## CdIn2SnN4 (#121)
TASK results
calculated VBM–CBM gap: 0.28 eV